evGW0 from r2SCAN gives LiSrSb (Pnma) an evGW0 direct band gap of 1.69 eV.